Fe3Pt4Al in No. 47
functional: r2SCAN
formation energy per atom: -0.51 eV atom⁻¹

Zr5Sn3B in No. 193
functional: r2SCAN+rVV10
formation energy per atom: -0.78 eV atom⁻¹

La3Si2 in No. 127
functional: PBEsol
formation energy per atom: -0.65 eV atom⁻¹

Ti3Pd2 in No. 139
functional: r2SCAN
formation energy per atom: -0.48 eV atom⁻¹

BaY2F8 in No. 23
functional: r2SCAN
formation energy per atom: -4.38 eV atom⁻¹

KBC2NH9 in No. 14
functional: HSE06+D3
formation energy per atom: -0.29 eV atom⁻¹

GaAl2As3 in No. 9
functional: r2SCAN
formation energy per atom: -0.56 eV atom⁻¹

ordered CdTe0.75Se0.25 in No. 31
functional: r2SCAN+rVV10
formation energy per atom: -0.56 eV atom⁻¹